Formula & Symmetry & Theory & Excess of the smallest direct bandgap over the fundamental bandgap at the DD-r2SCANH level [eV] \\
\hline
Ga3VO7 & C2 & DD-r2SCANH with spin-orbit coupling & 0.20 \\
K3SnTe3 & C2/m & DD-r2SCANH with spin-orbit coupling & 0.03 \\
silicon monoarsenide & Fd-3m & DD-r2SCANH with spin-orbit coupling & 0.03 \\
Lu2Zr2O7 & Amm2 & DD-r2SCANH with spin-orbit coupling & 0.02 \\
barium dicarbide & Cmmm & DD-r2SCANH with spin-orbit coupling & 0.84 \\
beryllium monoxide & Fdd2 & DD-r2SCANH & 0.02 \\
w-boron nitride & - & DD-r2SCANH & 3.66 \\
bismuth sesquioxide & P42/m & DD-r2SCANH with spin-orbit coupling & 0.74 \\
In4Sn3O12 & R3 & DD-r2SCANH with spin-orbit coupling & 0.08 \\
Nb2O3I4 & C2/c & DD-r2SCANH with spin-orbit coupling & 0.02 \\
vanadyl arsenate & Cc & DD-r2SCANH with spin-orbit coupling & 0.00 \\
Ga4Al2Te3S3 & Cm & DD-r2SCANH with spin-orbit coupling & 0.19 \\